First-principles data

bare monoclinic ZrO2(001), surface Zr atom (bonded to 5 O, and to S of the adsorbate; 0.8 Å below the adsorbate-free surface's top heavy atom) beside reacted EtSH (split into C2H5S (on Zr) and H (on O)), coverage 0.93 per nm² / r2SCAN ΔSCF on r2SCAN+rVV10 geometries (remark: its lab check passed, but had no case like this; the surface is metastable, as it has a lower form; its calibration, in a metal, may not carry over; other products may be lower; less sure for a transition metal in a compound) / Zr 3d5/2 core-level binding energy (CLBE, from the surface's pre-adsorption vacuum level, aligned to one measured peak): 187.02 eV
(101) surface of α-cristobalite SiO₂ with a single-silanol density of 4.9 nm⁻², Zr atom (in C6H17N3Zr; bonded to 3 N, and to 2 O of the surface) of the adsorbed product of the step O-Zr(NMe2)3* + H → O-Zr(NMe2)2(NMeCH2)* + H2 (earlier: Zr(NMe2)4 binds at O-H and loses NMe2 as HNMe2), surface coverage 0.61 nm⁻² / r2SCAN ΔSCF on r2SCAN+rVV10 geometries (remark: its lab check passed, but had no case like this; its calibration, in a metal, may not carry over; the product may have lower forms; less sure for a transition metal in a compound) / Zr 3d5/2 core-level binding energy (CLBE, from the surface's pre-adsorption vacuum level, aligned to one measured peak): 185.69 eV